DFT results

harmonic transition-state theory on r2SCAN+rVV10//rev-vdW-DF2 run on MoO(CH3)Cl2* → MoO(CH3)Cl* + Cl* on Mo(110) (remark: the same calculation in rev-vdW-DF2 missed its lab check on barriers; a bond is so stretched that an adsorbate may be little more than its pieces) finished: log10 k_fwd (s⁻¹) at 200 °C = 10.4, log10 k_fwd (s⁻¹) at 300 °C = 10.8, log10 k_fwd (s⁻¹) at 400 °C = 11.0
harmonic transition-state theory on RPBE//rev-vdW-DF2 run on the reaction Al(CH3)3* → Al(CH3)2* + CH3* on Al-terminated RuAl(100) precovered with 2.5 acac per nm², 1.61 nm² cell, acac: acetylacetonate (remark: may be too fast, as any rise to the separated fragments isn't counted; the reactant is unbound in this method, so this means little) finished: log10 k_fwd (s⁻¹) at 200 °C = -5.3, log10 k_fwd (s⁻¹) at 300 °C = -2.2, log10 k_fwd (s⁻¹) at 400 °C = -0.1
harmonic transition-state theory on optB88-vdW//rev-vdW-DF2 run on formation of Al(N(CH3)2)3* and Br* from Al(N(CH3)2)3Br* on the Al3Ti(110) slab terminated by Al atoms (remark: the same calculation in rev-vdW-DF2 missed its lab check on barriers) finished: log10 k_fwd (s⁻¹) at 200 °C = 5.7, log10 k_fwd (s⁻¹) at 300 °C = 7.1, log10 k_fwd (s⁻¹) at 400 °C = 8.1, log10 of the backward rate constant in site⁻¹ s⁻¹ at 300 °C and unit coverages = 3.9
harmonic transition-state theory on optB88-vdW//rev-vdW-DF2 run on reaction Ti(CH3NCH2)* → Ti* + CH3NCH2* on Si-terminated C54-TiSi2(111) (remark: the same calculation in rev-vdW-DF2 missed its lab check on barriers; the saddle has no imaginary mode on a rigid slab; an earlier saddle may be higher) finished: log10 k_fwd (s⁻¹) at 200 °C = 2.8, log10 k_fwd (s⁻¹) at 300 °C = 4.4, log10 k_fwd (s⁻¹) at 400 °C = 5.5, log10 of the backward rate constant in site⁻¹ s⁻¹ at 300 °C and unit coverages = 7.1
harmonic transition-state theory on rev-vdW-DF2 run on the reaction AlH(CH3)2Cl* + TiCl3* → Ti(CH3)Cl3* + AlH(CH3)Cl* on Al-terminated γ-TiAl(110) (remark: this method missed its lab check on barriers; a bond is so stretched that an adsorbate may be little more than its pieces) finished: log10 k_fwd (s⁻¹ per site, unit coverages) at 200 °C = 5.5, log10 k_fwd (s⁻¹ per site, unit coverages) at 300 °C = 6.7, log10 k_fwd (s⁻¹ per site, unit coverages) at 400 °C = 7.5
harmonic transition-state theory on RPBE//rev-vdW-DF2 run on the reaction CH3CH(CH)NCHCNC(CH2)CH2* → CH3CH(C)NCHCNC(CH2)CH2* + H* on Ni(111) finished: log10 k_fwd (s⁻¹) at 200 °C = 8.1, log10 k_fwd (s⁻¹) at 300 °C = 9.0, log10 k_fwd (s⁻¹) at 400 °C = 9.6, log10 of the backward rate constant in site⁻¹ s⁻¹ at 300 °C and unit coverages = 7.0
harmonic transition-state theory on r2SCAN+rVV10//rev-vdW-DF2 run on the reaction Rh(EtCp)* + H* → Rh* + EtCpH* on Rh(111), EtCpH: 1-ethylcyclopentadiene (remark: the same calculation in rev-vdW-DF2 missed its lab check on barriers; the saddle is only one stage's, and another may be higher; DFT didn't follow the whole path; the slab's lower magnetic state isn't used) finished: log10 k_fwd (s⁻¹ per site, unit coverages) at 200 °C = -1.4, log10 k_fwd (s⁻¹ per site, unit coverages) at 300 °C = 1.1, log10 k_fwd (s⁻¹ per site, unit coverages) at 400 °C = 2.9, log10 of the backward rate constant in site⁻¹ s⁻¹ at 300 °C and unit coverages = 9.7
harmonic transition-state theory on r2SCAN+rVV10//rev-vdW-DF2 run on elementary step SiCl2N(CH3)2* → N(CH3)2* + SiCl2* on NiSi(111) with mixed Ni/Si termination (remark: the same calculation in rev-vdW-DF2 missed its lab check on barriers) finished: log10 k_fwd (s⁻¹) at 200 °C = 5.6, log10 k_fwd (s⁻¹) at 300 °C = 7.1, log10 k_fwd (s⁻¹) at 400 °C = 8.1, log10 of the backward rate constant in site⁻¹ s⁻¹ at 300 °C and unit coverages = 5.6
harmonic transition-state theory on RPBE//rev-vdW-DF2 run on SiF3CH3* fragmentation step giving CH3* + SiF3* on an Ru(0001) slab (remark: the reactant is unbound in this method, so this means little) finished: log10 k_fwd (s⁻¹) at 200 °C = -3.1, log10 k_fwd (s⁻¹) at 300 °C = -0.7, log10 k_fwd (s⁻¹) at 400 °C = 1.0
harmonic transition-state theory on rev-vdW-DF2 run on CH2CHCH2(a) → CH2CHCH(a) + H(a) on CoSi(100)-Co/Si (remark: this method missed its lab check on barriers; the barrier may be too low, as DFT didn't follow the whole path) finished: log10 k_fwd (s⁻¹) at 200 °C = 2.0, log10 k_fwd (s⁻¹) at 300 °C = 4.1, log10 k_fwd (s⁻¹) at 400 °C = 5.6, log10 of the backward rate constant in site⁻¹ s⁻¹ at 300 °C and unit coverages = 7.7
harmonic transition-state theory on optB88-vdW//rev-vdW-DF2 run on AlH(CH3)2I* + TaI4* → Ta(CH3)I4* + AlH(CH3)I* step on the (110) surface of Al3Ta with Al termination (remark: the same calculation in rev-vdW-DF2 missed its lab check on barriers; a lower path, on which other bonds change too, may exist; no saddle, as the path falls straight to the products) finished: log10 k_fwd (s⁻¹ per site, unit coverages) at 200 °C = -7.0, log10 k_fwd (s⁻¹ per site, unit coverages) at 300 °C = -3.9, log10 k_fwd (s⁻¹ per site, unit coverages) at 400 °C = -1.7, log10 of the backward rate constant in site⁻¹ s⁻¹ at 300 °C and unit coverages = 3.7
harmonic transition-state theory on RPBE//rev-vdW-DF2 run on the reaction Si3H8* + F* → SiH3SiH2SiH2* + HF* on Si-terminated MnP-type RhSi(011) (axes b < a < c) (remark: only an estimate, as no saddle converged) finished: log10 k_fwd (s⁻¹ per site, unit coverages) at 200 °C = -2.2, log10 k_fwd (s⁻¹ per site, unit coverages) at 300 °C = 0.6, log10 k_fwd (s⁻¹ per site, unit coverages) at 400 °C = 2.6, log10 of the backward rate constant in site⁻¹ s⁻¹ at 300 °C and unit coverages = 3.8
harmonic transition-state theory on rev-vdW-DF2 run on O–Si bond scission of SiO* to O* + Si* over the Al/Ir termination of IrAl(110) (remark: this method missed its lab check on barriers; a pose that displaces a surface atom is lower; only an estimate, as no saddle converged) finished: log10 k_fwd (s⁻¹) at 200 °C = 7.9, log10 k_fwd (s⁻¹) at 300 °C = 8.7, log10 k_fwd (s⁻¹) at 400 °C = 9.2
harmonic transition-state theory on optB88-vdW//rev-vdW-DF2 run on the reaction CH3NC(CH2)N* → CH2NC(CH2)N* + H* on Si-terminated NiSi2(111) (remark: the same calculation in rev-vdW-DF2 missed its lab check on barriers) finished: log10 k_fwd (s⁻¹) at 200 °C = 1.7, log10 k_fwd (s⁻¹) at 300 °C = 3.7, log10 k_fwd (s⁻¹) at 400 °C = 5.1, log10 of the backward rate constant in site⁻¹ s⁻¹ at 300 °C and unit coverages = 7.8
harmonic transition-state theory on r2SCAN+rVV10//rev-vdW-DF2 run on F loss from Ta(NH)F* to give Ta(NH)* and F* on the N-terminated (10-11) facet of epsilon-TaN (remark: the same calculation in rev-vdW-DF2 missed its lab check on barriers) finished: log10 k_fwd (s⁻¹) at 200 °C = 1.2, log10 k_fwd (s⁻¹) at 300 °C = 3.1, log10 k_fwd (s⁻¹) at 400 °C = 4.5, log10 of the backward rate constant in site⁻¹ s⁻¹ at 300 °C and unit coverages = 6.8
harmonic transition-state theory on r2SCAN+rVV10//rev-vdW-DF2 run on the reaction cyclo[C(CH2CH3)(SiH3)CHCHCHCH]* → (EtCp)* + SiH3* on Ru/Si-terminated CsCl-type RuSi(110) (remark: the same calculation in rev-vdW-DF2 missed its lab check on barriers; it probably has a faster way to split) finished: log10 k_fwd (s⁻¹) at 200 °C = 2.2, log10 k_fwd (s⁻¹) at 300 °C = 4.4, log10 k_fwd (s⁻¹) at 400 °C = 6.0, log10 of the backward rate constant in site⁻¹ s⁻¹ at 300 °C and unit coverages = 3.7, log10 of the reactive sticking coefficient at 300 °C = 0.0
harmonic transition-state theory on rev-vdW-DF2 run on step Si3H8* + I* → SiH3SiH2SiH2* + HI* on Mo3Si(110) with Si termination (remark: this method missed its lab check on barriers) finished: log10 k_fwd (s⁻¹ per site, unit coverages) at 200 °C = 0.8, log10 k_fwd (s⁻¹ per site, unit coverages) at 300 °C = 2.8, log10 k_fwd (s⁻¹ per site, unit coverages) at 400 °C = 4.3
harmonic transition-state theory on rev-vdW-DF2 run on Al(C2H5)Br2(a) → Al(C2H5)Br(a) + Br(a) on Al3Sc(111)-Al/Sc (remark: this method missed its lab check on barriers) finished: log10 k_fwd (s⁻¹) at 200 °C = 11.5, log10 k_fwd (s⁻¹) at 300 °C = 11.7, log10 k_fwd (s⁻¹) at 400 °C = 11.9, log10 of the backward rate constant in site⁻¹ s⁻¹ at 300 °C and unit coverages = 10.6, log10 of the reactive sticking coefficient at 300 °C = 0.0
harmonic transition-state theory on optB88-vdW//rev-vdW-DF2 run on elementary step Ti(NH)F4* → TiF4* + NH* on TiN(100) with mixed N/Ti termination (remark: the same calculation in rev-vdW-DF2 missed its lab check on barriers; the barrier may be too low, as DFT didn't follow the whole path) finished: log10 k_fwd (s⁻¹) at 200 °C = -10.5, log10 k_fwd (s⁻¹) at 300 °C = -6.4, log10 k_fwd (s⁻¹) at 400 °C = -3.5, log10 of the backward rate constant in site⁻¹ s⁻¹ at 300 °C and unit coverages = 0.5
harmonic transition-state theory on rev-vdW-DF2 run on reaction Ni(tmeda)Cl2* → NiCl2* + tmeda* on Al/Ni-terminated NiAl(110), tmeda: tetramethylethylenediamine (remark: this method missed its lab check on barriers; the path may rise further; only an estimate, as no saddle converged) finished: log10 k_fwd (s⁻¹) at 200 °C = 8.7, log10 k_fwd (s⁻¹) at 300 °C = 9.5, log10 k_fwd (s⁻¹) at 400 °C = 10.0, log10 of the backward rate constant in site⁻¹ s⁻¹ at 300 °C and unit coverages = 2.0, log10 of the reactive sticking coefficient at 300 °C = 0.0
harmonic transition-state theory on optB88-vdW//rev-vdW-DF2 run on MoCl5(a) → MoCl4(a) + Cl(a) on Si-terminated t-MoSi2(112) predosed to a coverage of 19.4 Mo atoms/nm², surface cell area 1.24 nm² (remark: the same calculation in rev-vdW-DF2 missed its lab check on clean surfaces' barriers; the surface itself rearranges; the layer rearranges into a lower form than its reference; an adsorbed state may be short-lived; it may split as it lands; the saddle has no imaginary mode on a rigid slab; may be too fast, as any rise to the separated fragments isn't counted; further bonds break past the saddle) finished: log10 k_fwd (s⁻¹) at 200 °C = 10.0, log10 k_fwd (s⁻¹) at 300 °C = 10.5, log10 k_fwd (s⁻¹) at 400 °C = 10.8
harmonic transition-state theory on rev-vdW-DF2 run on Al(acac)Cl2* → AlCl2* + acac* on the Al/Rh-terminated RhAl(110) surface, acac: acetylacetonate (remark: this method missed its lab check on barriers; DFT didn't follow the whole path) finished: log10 k_fwd (s⁻¹) at 200 °C = 1.2, log10 k_fwd (s⁻¹) at 300 °C = 3.8, log10 k_fwd (s⁻¹) at 400 °C = 5.6, log10 of the backward rate constant in site⁻¹ s⁻¹ at 300 °C and unit coverages = 8.1, log10 of the reactive sticking coefficient at 300 °C = -2.3
harmonic transition-state theory on r2SCAN+rVV10//rev-vdW-DF2 run on dissociation of adsorbed SiH3 into SiH2* and H* on Si-terminated TaSi2(10-12) (remark: the same calculation in rev-vdW-DF2 missed its lab check on barriers) finished: log10 k_fwd (s⁻¹) at 200 °C = 11.6, log10 k_fwd (s⁻¹) at 300 °C = 11.9, log10 k_fwd (s⁻¹) at 400 °C = 12.0, log10 of the backward rate constant in site⁻¹ s⁻¹ at 300 °C and unit coverages = 8.3
harmonic transition-state theory on rev-vdW-DF2 run on elementary step CH2OH* → CH2* + OH* on CoAl(110) with mixed Al/Co termination (remark: this method missed its lab check on barriers) finished: log10 k_fwd (s⁻¹) at 200 °C = 12.3, log10 k_fwd (s⁻¹) at 300 °C = 12.4, log10 k_fwd (s⁻¹) at 400 °C = 12.6, log10 of the backward rate constant in site⁻¹ s⁻¹ at 300 °C and unit coverages = 3.1
harmonic transition-state theory on r2SCAN+rVV10//rev-vdW-DF2 run on elementary step Al(C2H5)3* → Al(C2H5)2* + C2H5* over the Al termination of θ-CuAl2(001) in the presence of 4.1 preadsorbed C2H5 species per nm², surface cell area 1.46 nm² (remark: the same calculation in rev-vdW-DF2 missed its lab check on clean surfaces' barriers; the surface itself rearranges; the layer rearranges into a higher form than its reference, and a lower one may exist; getting through the layer probably has a higher barrier; may be too fast, as any rise to the separated fragments isn't counted) finished: log10 k_fwd (s⁻¹) at 200 °C = 7.0, log10 k_fwd (s⁻¹) at 300 °C = 7.6, log10 k_fwd (s⁻¹) at 400 °C = 8.1
harmonic transition-state theory on optB88-vdW//rev-vdW-DF2 run on CCHCHCCCH2CH2CO* fragmentation step giving CH2CH2CCCHCHC* + CO* on an Ir(211) slab (remark: the same calculation in rev-vdW-DF2 missed its lab check on barriers) finished: log10 k_fwd (s⁻¹) at 200 °C = 5.7, log10 k_fwd (s⁻¹) at 300 °C = 7.1, log10 k_fwd (s⁻¹) at 400 °C = 8.1, log10 of the backward rate constant in site⁻¹ s⁻¹ at 300 °C and unit coverages = 1.6
harmonic transition-state theory on optB88-vdW//rev-vdW-DF2 run on SiFI2* dissociation to SiI2* + F* on Si-terminated PtSi(011) (cell axes ordered b < a < c) (remark: the same calculation in rev-vdW-DF2 missed its lab check on barriers) finished: log10 k_fwd (s⁻¹) at 200 °C = 5.9, log10 k_fwd (s⁻¹) at 300 °C = 7.0, log10 k_fwd (s⁻¹) at 400 °C = 7.8, log10 of the backward rate constant in site⁻¹ s⁻¹ at 300 °C and unit coverages = 3.4